DFT results

Q: What does HSE12s give for the point defect Ta$_{Ca}$ in Ca$_{2}$SrBa$_{4}$ in No. 166 (x_Ta = 12.5%)?
A: The density of states within about 0.4 eV of the Fermi level is 1.239 states/eV per atom.

Task: estimate the GAM result for the point defect F$_{N}$ in ZnRuBa$_{2}$N in No. 123 (1 out of 6).
Answer: density of states within about 0.4 eV of the Fermi level 0.585 states/eV per atom